Simulation summary

Calculations on Br1 Cl1 Hg3 Sb2 in P1 with DFT-LDA yield a heat of formation of -0.32 eV per atom. With WC, we obtain for Cu1 Hf1 In1 Ni1 in F-43m a heat of formation of -0.36 eV per atom. With DFT-LDA, we obtain for Hf2 S2 Se4 Zr1 in C2 (remark: doubtful: it includes the strain energy of another functional's geometry) a heat of formation of -1.44 eV per atom. With PET-MAD-S 1.6 (machine-learned potential), we obtain for Ga6 N8 Si1 Zn1 in P-42m a heat of formation of -0.70 eV per atom.